Computed values

Formula & System & Method & Remark & Result \\
\hline
substitutional aluminum (Al_Hf) near the interface in an amorphous HfO2-on-Al2O3 stack, both layers amorphous & 1.1 Å from interface 2 in a-HfO2, coordinated by 6 O & hybrid DFT (HSE06) & one site in one model; includes a wider rearrangement of the stack; involves a charge at which the stack's own anions bond to each other; not converged with the cell's size; this method missed its lab check & effective correlation energy U (charge 0) -0.13 eV \\
N vacancy close to the GaN(1-100)/Si3N4 interface & 4.1 Å from interface 2 in a-Si3N4, coordinated by 3 Si & TASK & one site in one model; the same calculation in HSE06 missed its lab check & effective correlation energy U (charge 0) -0.21 eV \\
oxygen vacancy near the GeO2/Ge(110) interface & 0.6 Å from interface 1 in a-GeO2, coordinated by 2 Ge & TASK & one site in one model; the same calculation in HSE06 missed its lab check & effective correlation energy U (charge +1) -0.51 eV \\
self-trapped holes (a peroxide at charge +2) in amorphous In-Ga-Zn oxide (In:Ga:Zn = 2:3:1) & within a few Å of a VBM O site, initial bond lengths: O–Ga 1.90 Å, O–Zn 1.96 Å, O–In 2.09 Å & HSE06 (relaxed in HSE06) & a learned potential made the glass; not checked against measurements, and a related check on crystals missed; one site in one model & effective correlation energy U -1.01 eV \\
Al vacancy in the near-interface region of Si3N4 on polar-face Al0.25Ga0.75N & 1.4 Å into the Al0.25Ga0.75N from interface 2 (N-face (000-1) Al0.25Ga0.75N against Si3N4), site bonded to 4 N & TASK & one site in one model; includes a wider rearrangement of the stack; the same calculation in HSE06 missed its lab check & effective correlation energy U (charge +2) -0.19 eV \\
a Ge vacancy near the interface of SiO2 on Si0.5Ge0.5(001) strained to Si & 3.3 Å into the Si0.5Ge0.5 from interface 2, at a site bonded to 2 Ge + 2 Si & HISS & one site in one model; a nearby site is lower; a lower state of another sort isn't counted; not converged with the cell's size; the same calculation in HSE06 missed its lab check & effective correlation energy U (charge 0) 0.09 eV \\
Al-vacancy defect near the interface of pseudomorphically strained Al0.25Ga0.75N on GaN(0001) & d = 4.2 Å from interface 1 into Al0.25Ga0.75N, the Ga face (0001) of GaN against Al0.25Ga0.75N, 4-fold N coordination & hybrid DFT (HSE06) & one site in one model; the defect moves or rebonds away from this site; a broken-symmetry spin state; this method missed its lab check & effective correlation energy U (charge +2) 0.17 eV; effective correlation energy U (charge +1) -0.33 eV \\
substitutional copper (Cu_In) near the interface in an amorphous HfO2-on-In3GaZn2O8 stack, both layers amorphous & 0.6 Å from interface 2 in a-In3GaZn2O8, coordinated by 6 O & HISS & one site in one model; includes a wider rearrangement of the stack; involves a charge at which the stack's own anions bond to each other; not converged with the cell's size & effective correlation energy U (charge 0) -0.59 eV \\
near-interfacial Cu_i defect in a SiO2/Si3N4 stack & 0.5 Å into the amorphous SiO2 from interface 2, bonded to 2 N + 2 O at charge +2, bonded to 1 N + 1 O + 2 Si at charge -1 & hybrid DFT (HSE06) & one site in one model; its depth differs with its charge; this method missed its lab check & effective correlation energy U (charge +1) 3.68 eV \\
N_O near the SiO2/Al0.25Ga0.75N polar-face interfaces & amorphous SiO2 on Al0.25Ga0.75N(0001) (metal polarity), interface 1, 1.3 Å into the SiO2, site with 1 bonds to Ga and 2 to Si & DFT (r2SCAN) & one site in one model; the same calculation in HSE06 missed its lab check & effective correlation energy U (charge 0) 1.67 eV \\
interstitial H near the interface of pseudomorphic Si on Si0.75Ge0.25(001) & 4.1 Å into the Si0.75Ge0.25 from interface 1, bonded to 2 Si at charge +1, bonded to 1 Si at charge -1 & DFT (r2SCAN) & one site in one model; the same calculation in HSE06 missed its lab check & effective correlation energy U (charge 0) -0.23 eV \\
near-interface Ga vacancy, SiO2 on the polar faces of GaN & depth 5.9 Å in GaN, interface 1 = Ga-polar (0001) GaN meeting SiO2, 4 N nearest neighbours & HISS & one site in one model; the defect moves or rebonds away from this site; a broken-symmetry spin state; the same calculation in HSE06 missed its lab check & effective correlation energy U (charge +1) 0.91 eV \\
O interstitial adjacent to the As-terminated In0.5Ga0.5As(001)/Al2O3 interface & 0.4 Å into the In0.5Ga0.5As from interface 1, the upper As-terminated (001) face of In0.5Ga0.5As against Al2O3, bonded to 3 Al at charge 0, bonded to 3 Al at charge -2 & hybrid DFT (HSE06) & one site in one model; the defect moves or rebonds away from this site; its depth differs with its charge; this method missed its lab check & effective correlation energy U (charge -1) 1.34 eV \\
interstitial O near the Al2O3/Al0.25Ga0.75N(0001) interface & 4.8 Å into the Al0.25Ga0.75N from interface 1, the Ga face, (0001), of Al0.25Ga0.75N against Al2O3, bonded to 2 Al + 2 Ga at charge +2, bonded to 3 Al at charge -2 & HISS & one site in one model; includes a wider rearrangement of the stack; the defect moves or rebonds away from this site; the same calculation in HSE06 missed its lab check & effective correlation energy U (charge +1) -0.42 eV; effective correlation energy U (charge 0) 2.82 eV; effective correlation energy U (charge -1) -1.22 eV \\
interstitial H defect in the near-interface region of an amorphous HfO2/monolayer WS2 stack & ML WS2, d = 0.4 Å from interface 2, coordinated by 1 O for q = +1 and by 1 Hf for q = -1 & HSE06+D3(BJ) & one site in one model; this method missed its lab check & effective correlation energy U (charge 0) -2.94 eV \\
O vacancy near the interfaces of Hf0.5Zr0.5O2 over SiO2 on Si(001) & 2.1 Å into the amorphous SiO2 from interface 2, the first interface of SiO2 with Hf0.5Zr0.5O2, at a site bonded to 2 Si & TASK & one site in one model; includes a wider rearrangement of the stack; not converged with the cell's size; the same calculation in HSE06 missed its lab check & effective correlation energy U (charge +1) -0.51 eV \\
interstitial hydrogen near the interface of amorphous SiO2 on (-201) β-Ga2O3 & 1.6 Å from interface 2 in a-SiO2, bonded to 1 O for q = +1 and to 1 Ga for q = -1 & hybrid DFT (HSE06) & one site in one model; the H stays a proton, with its electrons on the stack's own atoms; its depth differs with its charge; this method missed its lab check & effective correlation energy U (charge 0) -4.36 eV \\
interstitial O near the interface of amorphous SiO2 on amorphous InGaZnO4 (model 2) & 1.1 Å into the amorphous SiO2 from interface 2, bonded to 1 In + 1 O at charge +1, bonded to 3 In at charge -2 & HISS & one site in one model; includes a wider rearrangement of the stack; the defect moves or rebonds away from this site; not converged with the cell's size; the same calculation in HSE06 missed its lab check & effective correlation energy U (charge -1) -1.23 eV \\
As on Si's site near the interface of SiO2 on Si(001) (model 3) & 1.6 Å into the amorphous SiO2 from interface 2, at a site bonded to 4 O & hybrid DFT (HSE06) & one site in one model; not converged with the cell's size; this method missed its lab check & effective correlation energy U (charge 0) 0.41 eV \\
N interstitial near the amorphous Al2O3/amorphous InGa3Zn2O8 interface & 0.7 Å into the amorphous InGa3Zn2O8 from interface 2, bonded to 1 In + 2 O at charge +3, bonded to 1 Ga + 1 O + 2 Zn at charge -1 & DFT (r2SCAN) & one site in one model; includes a wider rearrangement of the stack; the same calculation in HSE06 missed its lab check & effective correlation energy U (charge +1) 0.14 eV; effective correlation energy U (charge 0) 0.81 eV \\
interstitial H near the interface of SiO2 on relaxed Si0.25Ge0.75(001) & 2.8 Å from interface 2 in a-SiO2, bonded to 1 Ge for q = +1 and to 1 H for q = -1 & HISS & one site in one model; the defect moves or rebonds away from this site; its depth differs with its charge; the same calculation in HSE06 missed its lab check & effective correlation energy U (charge 0) 0.12 eV \\
interstitial H near the HfO2/GaAs(110) interface & 6.2 Å into the GaAs from interface 2, the lower (110) face of GaAs against HfO2, bonded to 1 As + 1 Ga at charge +1, bonded to 1 Ga at charge -1 & TASK & one site in one model; its depth differs with its charge; the same calculation in HSE06 missed its lab check & effective correlation energy U (charge 0) -1.04 eV \\
O interstitial near the amorphous ZrO2/amorphous Al2O3 interface & 5.3 Å into amorphous ZrO2 from interface 1, bonded to 1 O + 2 Zr at charge +2 and to 3 Zr at charge -2 & HISS & one site in one model; the defect moves or rebonds away from this site; the same calculation in HSE06 missed its lab check & effective correlation energy U (charge +1) 0.93 eV \\
a Si vacancy near the interface of Al2O3 on Si(001) & 0.4 Å into the Si from interface 2, the lower (001) face of Si against Al2O3, at a site bonded to 2 O + 2 Si & TASK & one site in one model; includes a wider rearrangement of the stack; not converged with the cell's size; the same calculation in HSE06 missed its lab check & effective correlation energy U (charge -1) 0.43 eV \\